First-principles data

- C18H10Br2N2 [P21/c]: HISS (remark: doubtful) conduction-band effective mass 3.09 mₑ
- Li2CN2 [I4/mmm], +1% biaxial strain parallel to (001): PBEsol conduction-band effective mass 0.76 mₑ
- LaMoN3 [P2_1/m]: PBEsol conduction-band effective mass 0.86 mₑ
- Ba2Sc2O5 [P4/mmm], external pressure of 9 GPa: HLE16 conduction-band effective mass 0.89 mₑ
- C2H7ClN4O4Se [P-1]: r²SCAN+D3(BJ) (remark: doubtful) conduction-band effective mass 3.33 mₑ
- CoNb2O6 [C2/m]: LDA+U (remark: doubtful) conduction-band effective mass 7.23 mₑ
- Ca5B3O9F [Cm], +2.25% shear strain between [100] and [010]: vdW-DF conduction-band effective mass 0.62 mₑ
- Cs2AuH5 [I4mm]: PBEsol conduction-band effective mass 0.74 mₑ
- NaPbCoH6 [Cm]: LDA (remark: doubtful) conduction-band effective mass 0.72 mₑ
- CsPbIBr2 [Cmc21]: PBEsol conduction-band effective mass 0.52 mₑ
- SnGeSi4N8 [Pm], +0.5% [100] uniaxial strain: GFN1-xTB (tight binding) conduction-band effective mass 1.50 mₑ
- Th2ZrO6 [P-3m1]: r2SCAN (remark: doubtful) conduction-band effective mass 1.59 mₑ
- Pb2LaTaO6 [R-3]: r2SCAN conduction-band effective mass 0.47 mₑ
- SbS2 [C2/m], +3% biaxial strain in the (001) plane: GLLB-SC conduction-band effective mass 0.83 mₑ
- PbHfO3 [P4mm]: r2SCAN conduction-band effective mass 0.32 mₑ
- Zn3STe2 [C222]: mTASK conduction-band effective mass 0.13 mₑ